Simulation summary

| formula | system | method | r_H–I (bond formed during the reaction) [angstrom] | hydrogen-iodine bond order from Mayer analysis for the bond that the reaction forms |
|---|---|---|---|---|
| the reactant complex of the gas-phase protolysis TaI5 + H2O2 → Ta(OOH)I4 + HI | singlet | ωB97X-D3(BJ) | 2.55 | 0.09 |